[r2SCAN+rVV10] Fm-3m RbBr(100) on F-43m AlP(100): work of separation = 0.451 J/m^2, shortest distance across the interface = 2.42 Å, interface dipole (ID) = -1.12 eV
[r2SCAN+rVV10] Pb(110)/Li2CN2(101) (remark: this method failed a lab check: work of separation): work of separation = 0.312 J/m^2
[r2SCAN+rVV10] BeO(10-10)/FeAs2(101), coincidence cell 2: work of separation = 0.503 J/m^2, shortest distance across the interface = 2.43 Å, interface dipole (ID) = -0.400 eV
[r2SCAN+rVV10] Cu2SiSe3(010)/GaSb(110): work of separation = 0.518 J/m^2, shortest distance across the interface = 2.41 Å, interface dipole (ID) = 0.441 eV